Calculated properties

| Compound | Symmetry | Case | Theory | Remark | Result |
|---|---|---|---|---|---|
| Ti2SiAsTe2 | - | neutral V_Si center in a sheet, calculated in a cell of 24 atoms | HSE | - | average DOS within approximately ±0.4 eV of the Fermi level 0.364 states/eV per atom |
| Ba2In5Ga3 | C222 | Cd substituting for In (site 2 of 4), 1 in 15 | HSE | - | average DOS within approximately ±0.4 eV of the Fermi level 0.247 states/eV per atom |
| SrCuGe | P-6m2 | neutral He interstitial, 24-atom cell | r²SCAN | doubtful | average DOS within approximately ±0.4 eV of the Fermi level 0.502 states/eV per atom |
| Ca2IrPt3Si4 | C222 | - | HSEsol | - | average DOS within approximately ±0.4 eV of the Fermi level 0.258 states/eV per atom |
| tetragonal LaYAgZn | #99 | Sr_Y center, sublattice concentration 1/8 | r2SCAN+SOC | - | average DOS within approximately ±0.4 eV of the Fermi level 0.833 states/eV per atom |
| orthorhombic Co2PtCu5 | #65 | Mn_Co center (next to 2 Co and 10 Cu), sublattice concentration 1/8 | GGA-PBEsol | - | average DOS within approximately ±0.4 eV of the Fermi level 0.840 states/eV per atom; spin polarisation of the electronic states near the Fermi level -60.76 %; net spin magnetisation per cell 15.72 μB; maximum atom-resolved spin moment 3.566 μB |
| Mg5Ta4 | I4/mmm | - | GGA-PBEsol | - | average DOS within approximately ±0.4 eV of the Fermi level 0.584 states/eV per atom; Voigt–Reuss–Hill shear modulus 50.88 GPa; Young's modulus (Voigt–Reuss–Hill average) 126.5 GPa; second-order elastic constant C11 107.8 GPa; second-order elastic constant C12 64.51 GPa; second-order elastic constant C13 64.55 GPa |
| orthorhombic Sr4Zn3Ga | #25 | - | BEEF-vdW | - | average DOS within approximately ±0.4 eV of the Fermi level 0.824 states/eV per atom |
| hexagonal Pd5AuIn3 | #193 | neutral V_Pd center (11-fold site), calculated in a cell of 36 atoms | MS-PBEl | - | average DOS within approximately ±0.4 eV of the Fermi level 0.354 states/eV per atom |
| tetragonal Pt4Pd4Bi | #139 | neutral H_i center, calculated in a cell of 27 atoms | HSE | - | average DOS within approximately ±0.4 eV of the Fermi level 0.641 states/eV per atom |
| CaTi2O4 | Cmcm | Te substituting for Ti, 1 in 12 | r2SCAN+rVV10 | - | average DOS within approximately ±0.4 eV of the Fermi level 0.353 states/eV per atom |
| trigonal Ba6PtNi | #163 | - | DFT-LDA | - | average DOS within approximately ±0.4 eV of the Fermi level 0.857 states/eV per atom |
| hexagonal Sc6ZnSb2 | #189 | Hf_Sc center (12-fold site), 16.7% Hf doping | SG4 | - | average DOS within approximately ±0.4 eV of the Fermi level 1.228 states/eV per atom |
| cubic Ir7Rh | #225 | - | mBEEF | - | average DOS within approximately ±0.4 eV of the Fermi level 0.970 states/eV per atom |
| trigonal Pt3CuAl6 | #156 | neutral Cu_Al center (site 5 of 6), calculated in a cell of 40 atoms | HISS | - | average DOS within approximately ±0.4 eV of the Fermi level 0.156 states/eV per atom |
| orthorhombic Zr5Ge2Sb | #69 | neutral Zr_Ge center, calculated in a cell of 32 atoms | DFT-LDA | - | average DOS within approximately ±0.4 eV of the Fermi level 0.820 states/eV per atom |
| PdCu6 | R-3m | neutral Pd vacancy, 28-atom cell | HSE | - | average DOS within approximately ±0.4 eV of the Fermi level 0.221 states/eV per atom |
| trigonal NbSn4S8Se2 | #164 | - | HSE06+D3(BJ) | - | average DOS within approximately ±0.4 eV of the Fermi level 0.136 states/eV per atom |
| triclinic AuCu5Sn5Bi | #1 | neutral V_Cu center (site 3 of 5), calculated in a cell of 24 atoms | GGA-PBEsol | - | average DOS within approximately ±0.4 eV of the Fermi level 0.386 states/eV per atom |
| tetragonal LaPd4Se2 | #136 | Cl_Se center, sublattice concentration 1/8 | r²SCAN | - | average DOS within approximately ±0.4 eV of the Fermi level 0.372 states/eV per atom |
| tetragonal ZrPdIn2 | #123 | neutral In_i center, calculated in a cell of 32 atoms | GGA-PBEsol | - | average DOS within approximately ±0.4 eV of the Fermi level 0.449 states/eV per atom |
| tetragonal AuCuIn4 | #123 | - | GGA-PBEsol | - | average DOS within approximately ±0.4 eV of the Fermi level 0.349 states/eV per atom |
| LaLu3Cr4C2Si4 | Amm2 | - | GGA-PBEsol | - | average DOS within approximately ±0.4 eV of the Fermi level 0.817 states/eV per atom; mixing enthalpy with respect to I4/mmm La2Cr2CSi2 and I4/mmm Lu2Cr2CSi2 31.52 meV per atom |
| cubic TiPtCu4 | #216 | - | GGA-PBEsol | - | average DOS within approximately ±0.4 eV of the Fermi level 0.500 states/eV per atom |